First-principles data

P$_2$Se$_3$ [P2$_1$/c] / r2SCAN+rVV10 / elastic modulus c$_{44}$ 10.6 GPa / elastic modulus c$_{55}$ 30.0 GPa / elastic modulus c$_{66}$ 3.8 GPa / elastic modulus c$_{15}$ -1.4 GPa / elastic modulus c$_{25}$ 2.1 GPa / elastic modulus c$_{35}$ -1.2 GPa
Y3CuAu3 [Imm2] / DFT-r2SCAN / elastic modulus c$_{11}$ 99.7 GPa / elastic modulus c$_{12}$ 71.2 GPa / elastic modulus c$_{13}$ 62.1 GPa / elastic modulus c$_{22}$ 137 GPa / elastic modulus c$_{23}$ 92.2 GPa / elastic modulus c$_{33}$ 137 GPa
C$_{12}$H$_{24}$Cl$_2$CuN$_4$O$_{18}$Sr$_2$ [P$\bar{1}$] / r2SCAN+rVV10 / elastic modulus c$_{11}$ 41.1 GPa / elastic modulus c$_{12}$ 17.3 GPa / elastic modulus c$_{13}$ 24.6 GPa / elastic modulus c$_{22}$ 24.9 GPa / elastic modulus c$_{23}$ 12.7 GPa / elastic modulus c$_{33}$ 42.6 GPa
VAgAu$_2$ [P4/mmm] / DFT-r2SCAN / elastic modulus c$_{11}$ 175 GPa / elastic modulus c$_{12}$ 93.6 GPa / elastic modulus c$_{13}$ 114 GPa / elastic modulus c$_{33}$ 180 GPa / elastic modulus c$_{44}$ 60.8 GPa / elastic modulus c$_{66}$ 34.9 GPa
CuTaPS$_5$ [P$\bar{1}$] / r2SCAN+rVV10 / elastic modulus c$_{45}$ 0.5 GPa / elastic modulus c$_{46}$ 1.3 GPa / elastic modulus c$_{56}$ 4.1 GPa
LaMg$_2$Zn$_2$ [I4/mmm] / DFT-r2SCAN (remark: elastically unstable) / elastic modulus c$_{11}$ 32.8 GPa / elastic modulus c$_{12}$ 79.2 GPa / elastic modulus c$_{13}$ 45.5 GPa / elastic modulus c$_{33}$ 71.9 GPa / elastic modulus c$_{44}$ 36.8 GPa / elastic modulus c$_{66}$ 29.2 GPa
ZnInON [Pmc21] / DFT-r2SCAN / elastic modulus c$_{44}$ 37.2 GPa / elastic modulus c$_{55}$ 44.5 GPa / elastic modulus c$_{66}$ 48.0 GPa
Ti$_2$TeSe$_6$ [C2/m] / r2SCAN+rVV10 / elastic modulus c$_{44}$ 24.5 GPa / elastic modulus c$_{55}$ 31.7 GPa / elastic modulus c$_{66}$ 22.9 GPa / elastic modulus c$_{15}$ 16.5 GPa / elastic modulus c$_{25}$ 8.3 GPa / elastic modulus c$_{35}$ 24.5 GPa
Y$_6$Ag$_2$N [P2$_1$/c] / DFT-r2SCAN / elastic modulus c$_{44}$ 40.7 GPa / elastic modulus c$_{55}$ 32.0 GPa / elastic modulus c$_{66}$ 21.9 GPa / elastic modulus c$_{15}$ -0.1 GPa / elastic modulus c$_{25}$ -0.5 GPa / elastic modulus c$_{35}$ -0.3 GPa
C$_6$H$_{16}$N$_6$NiS$_2$ [P$\bar{1}$] / r2SCAN+rVV10 / elastic modulus c$_{45}$ -5.2 GPa / elastic modulus c$_{46}$ -0.4 GPa / elastic modulus c$_{56}$ 5.2 GPa
Ca$_2$YHfSb$_4$ [P2/m] / r2SCAN+rVV10 / elastic modulus c$_{11}$ 90.9 GPa / elastic modulus c$_{12}$ 30.4 GPa / elastic modulus c$_{13}$ 45.1 GPa / elastic modulus c$_{22}$ 91.1 GPa / elastic modulus c$_{23}$ 45.1 GPa / elastic modulus c$_{33}$ 78.8 GPa
SrMg$_8$Pd$_4$ [I4/mmm] / DFT-r2SCAN / elastic modulus c$_{11}$ 122 GPa / elastic modulus c$_{12}$ 42.6 GPa / elastic modulus c$_{13}$ 29.4 GPa / elastic modulus c$_{33}$ 153 GPa / elastic modulus c$_{44}$ 14.1 GPa / elastic modulus c$_{66}$ 17.5 GPa
RbBaNbS$_4$ [P2$_1$/m] / r2SCAN+rVV10 / elastic modulus c$_{46}$ -1.9 GPa
LiNiN [Pmc2$_1$] / DFT-r2SCAN / elastic modulus c$_{11}$ 671 GPa / elastic modulus c$_{12}$ 16.5 GPa / elastic modulus c$_{13}$ 17.9 GPa / elastic modulus c$_{22}$ 36.1 GPa / elastic modulus c$_{23}$ 30.4 GPa / elastic modulus c$_{33}$ 51.7 GPa
Hf5Rh2In4 [Pbam] / DFT-r2SCAN / elastic modulus c$_{11}$ 209 GPa / elastic modulus c$_{12}$ 78.9 GPa / elastic modulus c$_{13}$ 94.9 GPa / elastic modulus c$_{22}$ 215 GPa / elastic modulus c$_{23}$ 89.1 GPa / elastic modulus c$_{33}$ 180 GPa
Sr$_3$Bi$_2$O [Cmcm] / r2SCAN+rVV10 / elastic modulus c$_{11}$ 65.2 GPa / elastic modulus c$_{12}$ 26.4 GPa / elastic modulus c$_{13}$ 18.9 GPa / elastic modulus c$_{22}$ 88.1 GPa / elastic modulus c$_{23}$ 18.8 GPa / elastic modulus c$_{33}$ 71.0 GPa
Ti$_3$Mn$_2$Ru [P4/mmm] / DFT-r2SCAN / elastic modulus c$_{11}$ 238 GPa / elastic modulus c$_{12}$ 28.6 GPa / elastic modulus c$_{13}$ 38.3 GPa / elastic modulus c$_{33}$ 226 GPa / elastic modulus c$_{44}$ 69.3 GPa / elastic modulus c$_{66}$ 76.4 GPa
SrPd$_2$In$_5$ [Immm] / DFT-r2SCAN / elastic modulus c$_{44}$ 30.3 GPa / elastic modulus c$_{55}$ 26.8 GPa / elastic modulus c$_{66}$ 35.4 GPa
AlTi2V2S8 [Imm2] / DFT-r2SCAN / elastic modulus c$_{11}$ 128 GPa / elastic modulus c$_{12}$ 33.3 GPa / elastic modulus c$_{13}$ 48.1 GPa / elastic modulus c$_{22}$ 140 GPa / elastic modulus c$_{23}$ 48.5 GPa / elastic modulus c$_{33}$ 113 GPa
SrRhO3 [Cmcm] / DFT-r2SCAN / elastic modulus c$_{11}$ 355 GPa / elastic modulus c$_{12}$ 94.7 GPa / elastic modulus c$_{13}$ 77.5 GPa / elastic modulus c$_{22}$ 215 GPa / elastic modulus c$_{23}$ 133 GPa / elastic modulus c$_{33}$ 334 GPa
Mg$_2$Au$_9$ [C2/m] / DFT-r2SCAN / elastic modulus c$_{44}$ 42.7 GPa / elastic modulus c$_{55}$ 24.5 GPa / elastic modulus c$_{66}$ 44.0 GPa / elastic modulus c$_{15}$ -7.2 GPa / elastic modulus c$_{25}$ -0.2 GPa / elastic modulus c$_{35}$ 6.9 GPa
HfZr2Pd4As4 [Pm] / DFT-r2SCAN / elastic modulus c$_{11}$ 176 GPa / elastic modulus c$_{12}$ 102 GPa / elastic modulus c$_{13}$ 89.3 GPa / elastic modulus c$_{22}$ 199 GPa / elastic modulus c$_{23}$ 111 GPa / elastic modulus c$_{33}$ 245 GPa
Rb2SeF6 [P-3m1] / DFT-r2SCAN / elastic modulus c$_{11}$ 53.6 GPa / elastic modulus c$_{12}$ 20.5 GPa / elastic modulus c$_{13}$ 17.4 GPa / elastic modulus c$_{33}$ 40.9 GPa / elastic modulus c$_{44}$ 13.9 GPa / elastic modulus c$_{14}$ -2.9 GPa
La$_2$Rh$_2$Sn$_3$ [C2/m] / DFT-r2SCAN / elastic modulus c$_{46}$ -11.1 GPa